At the r2SCAN+U level, CaTi2O4-type Cr₂MgO₄ shows a rigidity modulus of 105 GPa and an elastic modulus (E) of 268 GPa. At the r2SCAN+rVV10 level, Zr3NbC4 in R-3m shows a heat of formation of -0.95 eV atom⁻¹. According to r2SCAN+rVV10, the (10-11) surface of B6As in R-3m (remark: about 0.5 eV less on a face of like energy) has a VBM depth below vacuum (semi-local functional) of 6.79 eV and a χ (semilocal DFT) of 3.93 eV. At the r2SCAN+rVV10, against HSE06's band edges level, phosphorus on the selenium site (PSe) in MgSe₂Zn in Pmn2₁ shows an acceptor CTL w.r.t. VBM of 1.03 eV and a depth of the defect's deepest level from the nearer band edge of 1.03 eV.